Relaxed structures from a DFT study of MoO2I2 adsorbed on Mo(110) precovered with 3.6 C2H5 per nm²

They can include metastable forms and reference structures, such as a clean host or a free molecule. Learned potentials proposed many of the starting structures, and made any amorphous part.

A slab (C8H20I2Mo65O2), relaxed in rev-vdW-DF2 with the first 32 atoms held:
97
Lattice="10.9074 0 0 -3.6358 10.2836 0 0 0 25" pbc="T T F"
Mo 0 0 6
Mo 2.727 0 6
Mo 5.454 0 6
Mo 8.181 0 6
Mo -0.909 2.571 6
Mo 1.818 2.571 6
Mo 4.545 2.571 6
Mo 7.272 2.571 6
Mo -1.818 5.142 6
Mo 0.909 5.142 6
Mo 3.636 5.142 6
Mo 6.363 5.142 6
Mo -2.727 7.713 6
Mo 0 7.713 6
Mo 2.727 7.713 6
Mo 5.454 7.713 6
Mo 0.909 1.285 8.226
Mo 3.636 1.285 8.226
Mo 6.363 1.285 8.226
Mo 9.089 1.285 8.226
Mo 0 3.856 8.226
Mo 2.727 3.856 8.226
Mo 5.454 3.856 8.226
Mo 8.181 3.856 8.226
Mo -0.909 6.427 8.226
Mo 1.818 6.427 8.226
Mo 4.545 6.427 8.226
Mo 7.272 6.427 8.226
Mo -1.818 8.998 8.226
Mo 0.909 8.998 8.226
Mo 3.636 8.998 8.226
Mo 6.363 8.998 8.226
Mo 2.726 0.011 10.444
Mo 1.839 2.604 10.416
Mo 6.392 5.123 10.45
Mo 0.898 5.168 10.43
Mo 5.452 7.694 10.444
Mo 1.798 10.282 10.443
Mo 8.166 0.032 10.493
Mo 4.566 2.561 10.484
Mo 7.264 2.553 10.488
Mo 9.995 2.576 10.483
Mo 3.647 5.145 10.47
Mo 9.085 5.124 10.479
Mo 0.004 7.71 10.472
Mo 2.711 7.728 10.472
Mo 8.171 7.69 10.483
Mo 7.274 10.269 10.473
Mo 2.683 3.919 12.547
Mo 0.928 1.327 12.59
Mo 3.683 1.303 12.609
Mo 8.192 3.919 12.632
Mo -0.83 6.324 12.577
Mo 4.609 6.398 12.576
Mo 0.859 9.037 12.625
Mo 3.551 8.966 12.598
Mo 6.336 8.983 12.6
Mo 6.417 1.238 12.74
Mo 0.065 3.795 12.684
Mo 5.411 3.893 12.685
Mo 1.852 6.446 12.706
Mo -1.761 8.965 12.707
Mo 9.04 1.214 12.767
Mo 7.303 6.433 12.768
O 7.629 8.178 13.997
O 5.678 10.018 14.269
C 3.879 3.158 14.351
C 3.392 7.257 14.367
H 8.819 4.466 14.542
C 8.552 5.572 14.466
Mo -3.263 10.234 14.536
C 7.659 1.941 14.606
H 2.89 3.646 14.614
H -1.296 6.021 14.559
H 5.744 0.731 14.727
H 3.729 2.1 14.695
H 5.901 4.135 14.708
H 1.236 6.513 14.657
H 4.35 6.747 14.695
H 3.577 8.333 14.652
H 7.472 2.985 14.896
H 8.67 1.727 14.99
C 4.939 3.822 15.23
C 2.227 6.734 15.21
C 6.68 1.004 15.313
I -0.546 9.57 15.328
I 0.385 2.665 15.437
H 7.169 0.052 15.556
H 4.563 4.755 15.67
H 2.472 5.798 15.731
C 7.923 5.925 15.83
H 6.857 5.655 15.87
H 1.888 7.483 15.942
H 5.282 3.162 16.04
H 7.992 7.006 16.009
H 6.272 1.445 16.237
H 8.436 5.402 16.656

A slab (C8H20I2Mo65O2), relaxed in rev-vdW-DF2 with the first 32 atoms held:
97
Lattice="10.9074 0 0 -3.6358 10.2836 0 0 0 25" pbc="T T F"
Mo 0 0 6
Mo 2.727 0 6
Mo 5.454 0 6
Mo 8.181 0 6
Mo -0.909 2.571 6
Mo 1.818 2.571 6
Mo 4.545 2.571 6
Mo 7.272 2.571 6
Mo -1.818 5.142 6
Mo 0.909 5.142 6
Mo 3.636 5.142 6
Mo 6.363 5.142 6
Mo -2.727 7.713 6
Mo 0 7.713 6
Mo 2.727 7.713 6
Mo 5.454 7.713 6
Mo 0.909 1.285 8.226
Mo 3.636 1.285 8.226
Mo 6.363 1.285 8.226
Mo 9.089 1.285 8.226
Mo 0 3.856 8.226
Mo 2.727 3.856 8.226
Mo 5.454 3.856 8.226
Mo 8.181 3.856 8.226
Mo -0.909 6.427 8.226
Mo 1.818 6.427 8.226
Mo 4.545 6.427 8.226
Mo 7.272 6.427 8.226
Mo -1.818 8.998 8.226
Mo 0.909 8.998 8.226
Mo 3.636 8.998 8.226
Mo 6.363 8.998 8.226
Mo 1.825 2.588 10.398
Mo 6.383 5.141 10.443
Mo 5.454 7.694 10.418
Mo -3.634 10.276 10.45
Mo 2.737 0.011 10.466
Mo 8.15 0.017 10.503
Mo 4.559 2.559 10.465
Mo 7.271 2.563 10.471
Mo 9.99 2.584 10.453
Mo 3.639 5.149 10.456
Mo 9.084 5.148 10.483
Mo 0.918 5.161 10.453
Mo -0.003 7.709 10.484
Mo 2.705 7.721 10.493
Mo 8.182 7.704 10.462
Mo 1.825 10.27 10.502
Mo 6.354 8.947 12.523
Mo 0.905 1.314 12.586
Mo 3.57 1.303 12.625
Mo -0.014 3.811 12.642
Mo 5.491 3.805 12.58
Mo 2.699 3.854 12.566
Mo 8.23 3.885 12.642
Mo -0.854 6.371 12.575
Mo 4.547 6.37 12.594
Mo 9.017 1.323 12.69
Mo 1.835 6.403 12.695
Mo -1.77 8.985 12.711
Mo 0.954 9.032 12.67
Mo 3.669 9.024 12.708
Mo 6.278 1.351 12.802
Mo 7.225 6.394 12.763
O 7.609 8.177 13.988
O 5.33 9.999 14.014
C 3.021 5.455 14.379
C 2.54 9.636 14.518
Mo -3.556 10.238 14.482
H 5.388 3.765 14.588
H 3.054 4.342 14.612
C 7.978 5.353 14.614
H 5.974 0.441 14.71
C 5.544 2.629 14.67
H 8.132 4.231 14.703
H 4.05 5.813 14.685
H 1.229 6.793 14.674
H 1.507 9.186 14.656
H -0.84 6.094 14.8
H 4.54 2.299 14.993
H 7.023 5.487 15.166
C 1.949 6.103 15.245
I -0.146 2.645 15.322
I -0.914 10.153 15.335
C -1.795 6.027 15.383
H 7.557 2.326 15.554
H 3.869 8.214 15.583
H 1.294 5.35 15.704
H -2.07 7.048 15.677
C 3.325 9.155 15.762
C 6.508 2.457 15.863
H 2.366 6.761 16.017
H 4.077 9.905 16.035
H -1.502 5.463 16.288
H 6.228 1.57 16.452
H 6.469 3.322 16.548
H 2.652 9.01 16.626

A slab (C8H20I2Mo65O2), relaxed in rev-vdW-DF2 with the first 32 atoms held:
97
Lattice="10.9074 0 0 -3.6358 10.2836 0 0 0 25" pbc="T T F"
Mo 0 0 6
Mo 2.727 0 6
Mo 5.454 0 6
Mo 8.181 0 6
Mo -0.909 2.571 6
Mo 1.818 2.571 6
Mo 4.545 2.571 6
Mo 7.272 2.571 6
Mo -1.818 5.142 6
Mo 0.909 5.142 6
Mo 3.636 5.142 6
Mo 6.363 5.142 6
Mo -2.727 7.713 6
Mo 0 7.713 6
Mo 2.727 7.713 6
Mo 5.454 7.713 6
Mo 0.909 1.285 8.226
Mo 3.636 1.285 8.226
Mo 6.363 1.285 8.226
Mo 9.089 1.285 8.226
Mo 0 3.856 8.226
Mo 2.727 3.856 8.226
Mo 5.454 3.856 8.226
Mo 8.181 3.856 8.226
Mo -0.909 6.427 8.226
Mo 1.818 6.427 8.226
Mo 4.545 6.427 8.226
Mo 7.272 6.427 8.226
Mo -1.818 8.998 8.226
Mo 0.909 8.998 8.226
Mo 3.636 8.998 8.226
Mo 6.363 8.998 8.226
Mo 1.847 2.598 10.427
Mo 0.903 5.171 10.429
Mo -0.005 7.696 10.45
Mo 5.459 7.691 10.44
Mo 2.736 0.01 10.46
Mo 5.437 0.009 10.46
Mo 8.166 0.03 10.467
Mo -0.905 2.581 10.466
Mo 4.56 2.565 10.499
Mo 7.262 2.561 10.46
Mo 3.649 5.149 10.464
Mo 6.392 5.119 10.462
Mo 9.087 5.129 10.48
Mo 2.717 7.719 10.461
Mo 8.176 7.7 10.508
Mo -3.63 10.275 10.477
Mo 2.71 3.922 12.547
Mo 0.98 1.301 12.613
Mo 8.175 3.868 12.624
Mo -0.857 6.315 12.604
Mo 4.614 6.39 12.575
Mo 3.626 8.929 12.559
Mo 0.846 9.038 12.595
Mo 6.324 9.009 12.599
Mo 6.327 1.205 12.715
Mo 3.652 1.31 12.718
Mo 9.03 1.272 12.678
Mo 0.063 3.795 12.654
Mo 5.439 3.859 12.704
Mo 1.842 6.465 12.692
Mo -1.782 8.952 12.722
Mo 7.303 6.446 12.766
O 7.615 8.208 14.006
O 5.576 10.186 14.237
C 4.959 0.237 14.413
C 8.496 5.5 14.443
C 3.377 7.251 14.362
C 3.781 3.287 14.454
H 8.584 4.354 14.541
H 7.112 1.066 14.583
H -1.306 5.806 14.569
H 3.585 8.325 14.633
H 1.17 9.393 14.567
Mo -3.378 10.258 14.585
H 2.88 3.925 14.689
H 1.223 6.51 14.659
H 4.327 6.734 14.696
H 3.457 2.301 14.846
H 5.982 3.76 14.769
H 4.069 0.612 14.96
C 6.222 0.635 15.179
C 2.203 6.76 15.214
I 0.125 2.709 15.329
C 4.959 3.813 15.274
H 4.815 4.858 15.573
H 3.065 10.064 15.68
H 2.447 5.848 15.776
H 6.765 5.847 15.753
C 7.861 5.921 15.785
H 6.015 1.407 15.931
H 1.852 7.532 15.918
H 8.116 6.962 16.015
H 5.12 3.214 16.185
H 8.222 5.284 16.612
I -1.575 9.715 16.573

A slab (C8H20I2Mo65O2), relaxed in rev-vdW-DF2 with the first 32 atoms held:
97
Lattice="10.9074 0 0 -3.6358 10.2836 0 0 0 25" pbc="T T F"
Mo 0 0 6
Mo 2.727 0 6
Mo 5.454 0 6
Mo 8.181 0 6
Mo -0.909 2.571 6
Mo 1.818 2.571 6
Mo 4.545 2.571 6
Mo 7.272 2.571 6
Mo -1.818 5.142 6
Mo 0.909 5.142 6
Mo 3.636 5.142 6
Mo 6.363 5.142 6
Mo -2.727 7.713 6
Mo 0 7.713 6
Mo 2.727 7.713 6
Mo 5.454 7.713 6
Mo 0.909 1.285 8.226
Mo 3.636 1.285 8.226
Mo 6.363 1.285 8.226
Mo 9.089 1.285 8.226
Mo 0 3.856 8.226
Mo 2.727 3.856 8.226
Mo 5.454 3.856 8.226
Mo 8.181 3.856 8.226
Mo -0.909 6.427 8.226
Mo 1.818 6.427 8.226
Mo 4.545 6.427 8.226
Mo 7.272 6.427 8.226
Mo -1.818 8.998 8.226
Mo 0.909 8.998 8.226
Mo 3.636 8.998 8.226
Mo 6.363 8.998 8.226
Mo -0.908 2.578 10.447
Mo 1.828 2.593 10.398
Mo 6.381 5.145 10.444
Mo 5.45 7.696 10.421
Mo 2.732 0.005 10.476
Mo 8.145 0.025 10.502
Mo 4.562 2.556 10.469
Mo 7.264 2.562 10.457
Mo -1.813 5.14 10.468
Mo 0.919 5.166 10.455
Mo 3.639 5.152 10.46
Mo -0.004 7.713 10.485
Mo 2.71 7.723 10.494
Mo 8.185 7.696 10.485
Mo -3.629 10.272 10.46
Mo 1.827 10.262 10.483
Mo 6.336 8.97 12.529
Mo 0.936 1.301 12.616
Mo 3.608 1.322 12.579
Mo 0.024 3.788 12.643
Mo 5.49 3.842 12.593
Mo 2.721 3.865 12.578
Mo 8.247 3.878 12.593
Mo -0.884 6.324 12.597
Mo 4.536 6.383 12.601
Mo 9.015 1.321 12.673
Mo 1.817 6.406 12.699
Mo 7.259 6.422 12.75
Mo 3.655 9.022 12.689
Mo 0.958 9.056 12.665
Mo 6.288 1.372 12.813
Mo -1.754 8.973 12.769
O 7.547 8.159 13.97
O 5.409 10.075 14.071
C 3.002 5.498 14.399
H 8.569 4.343 14.548
C 8.409 5.476 14.463
C 2.542 9.713 14.486
Mo -3.499 10.209 14.516
H 5.771 3.879 14.585
H 3.046 4.394 14.645
H -1.43 5.857 14.619
H 1.138 6.777 14.617
H 6.086 0.544 14.664
C 5.828 2.734 14.678
H 4.02 5.879 14.709
H 1.467 9.393 14.656
H 3.736 2.257 15.198
H 6.819 2.643 15.165
C 1.903 6.153 15.222
I 0.097 2.632 15.339
H 3.862 8.293 15.573
I -1.066 9.473 15.636
C 4.728 2.356 15.678
H 1.272 5.408 15.725
H 6.611 5.581 15.722
C 3.304 9.227 15.746
C 7.682 5.832 15.777
H 2.288 6.876 15.95
H 7.765 6.907 15.98
H 4.043 9.982 16.045
H 4.94 1.397 16.173
H 4.623 3.115 16.476
H 8.113 5.282 16.632
H 2.61 9.068 16.589

A slab (C8H20I2Mo65O2), relaxed in rev-vdW-DF2 with the first 32 atoms held:
97
Lattice="10.9074 0 0 -3.6358 10.2836 0 0 0 25" pbc="T T F"
Mo 0 0 6
Mo 2.727 0 6
Mo 5.454 0 6
Mo 8.181 0 6
Mo -0.909 2.571 6
Mo 1.818 2.571 6
Mo 4.545 2.571 6
Mo 7.272 2.571 6
Mo -1.818 5.142 6
Mo 0.909 5.142 6
Mo 3.636 5.142 6
Mo 6.363 5.142 6
Mo -2.727 7.713 6
Mo 0 7.713 6
Mo 2.727 7.713 6
Mo 5.454 7.713 6
Mo 0.909 1.285 8.226
Mo 3.636 1.285 8.226
Mo 6.363 1.285 8.226
Mo 9.089 1.285 8.226
Mo 0 3.856 8.226
Mo 2.727 3.856 8.226
Mo 5.454 3.856 8.226
Mo 8.181 3.856 8.226
Mo -0.909 6.427 8.226
Mo 1.818 6.427 8.226
Mo 4.545 6.427 8.226
Mo 7.272 6.427 8.226
Mo -1.818 8.998 8.226
Mo 0.909 8.998 8.226
Mo 3.636 8.998 8.226
Mo 6.363 8.998 8.226
Mo 8.165 0.02 10.449
Mo 9.989 2.559 10.45
Mo -1.814 5.147 10.431
Mo 3.656 5.129 10.43
Mo -2.717 7.706 10.447
Mo -0.007 7.721 10.422
Mo 7.274 10.261 10.438
Mo 5.458 0.018 10.471
Mo 1.817 2.571 10.489
Mo 4.539 2.58 10.531
Mo 7.279 2.575 10.471
Mo 0.935 5.141 10.464
Mo 6.358 5.126 10.452
Mo 2.733 7.716 10.465
Mo 5.454 7.705 10.462
Mo -0.897 10.282 10.492
Mo 1.816 6.445 12.547
Mo 6.356 9.042 12.548
Mo 0.881 1.298 12.582
Mo 8.167 3.838 12.597
Mo -0.891 6.392 12.618
Mo 7.302 6.447 12.585
Mo 4.561 6.491 12.631
Mo 3.692 8.94 12.641
Mo 0.914 9.023 12.584
Mo 6.337 1.232 12.677
Mo 9.125 1.252 12.702
Mo -0.054 3.897 12.652
Mo 5.471 3.906 12.706
Mo -1.851 8.872 12.689
Mo 3.638 1.174 12.802
Mo 2.778 3.889 12.764
O 2.115 1.118 14.253
C 7.524 8.123 14.348
C 4.918 0.228 14.469
H 6.058 0.418 14.516
C 6.76 3.306 14.495
H 4.86 4.542 14.584
H 7.312 7.019 14.581
C 4.006 7.544 14.605
H 1.305 9.358 14.552
Mo 1.071 2.766 14.68
H 7.797 3.679 14.729
O 2.613 3.825 14.741
H -1.188 8.653 14.652
H 3.999 8.68 14.72
H 6.616 8.653 14.739
H 6.777 2.273 14.887
H 1.878 7.074 14.916
H 4.971 7.304 15.094
C 5.731 4.151 15.228
C -2.195 8.572 15.198
I -0.509 5.182 15.263
C 2.857 6.98 15.438
I 9.679 1.223 15.552
H 6.172 5.066 15.649
H -2.38 9.554 15.65
H 3.002 5.914 15.664
C 4.416 0.664 15.858
H 4.258 1.751 15.899
H 5.2 3.591 16.01
H -1.948 7.831 15.975
H 3.449 0.195 16.08
H 2.718 7.522 16.393
H 5.132 0.383 16.649
